Within PET-OMAD-S+D3(BJ) (machine-learned potential), InGa$_2$PAs$_2$ (space group Imm2) is found to have an atomic volume of 22.9 A^3/atom.
CdZnW$_2$O$_8$ (space group P2) (-1.2% uniaxial strain parallel to [100]) was studied in DFT-PBE, where its atomic volume equals 12.3 A^3/atom.
Within MACE-MPA-0 (machine-learned potential), ZrWN$_2$ (space group P$\bar{3}$m1) is found to have an atomic volume of 11.2 A^3/atom.
NbWS$_4$ (space group P$\bar{6}$m2) (-1.6% (0001) biaxial strain) was studied in vdW-DF-C09, where its atomic volume equals 17.5 A^3/atom.
Within DFT-PBEsol, YAl$_3$Ga$_2$N$_6$ (space group P3m1) is found to have a D$_{calc}$ of 5.644 g/cm3, a mean NN distance of 2.104 Å, a lattice parameter along the a axis of 3.012 Å, a unit-cell parameter c of 14.73 Å and a ⟨d⟩ from the Al site to its 6 NNs of 2.078 Å.
Within DFT-PBEsol, Cr$_3$Hf$_2$ZrN$_6$ (space group Amm2) (pressure: 12 GPa) is found to have an atomic volume of 9.8 A^3/atom.
GaScInN3 (space group Imm2) was studied in DFT-PBEsol (remark: without LO-TO splitting), where its highest optical phonon frequency at Γ equals 573 1/cm.
Within DFT-PBE, Ru$_3$HgC (space group Pm$\bar{3}$m) (-1% uniaxial strain parallel to [110]) is found to have a DOS near E$_F$ (about ±0.2 eV) of 1.286 states/eV per atom, a strain energy of 1.029 meV/atom and a uniaxial normal stress (compression negative) of -2.510 GPa.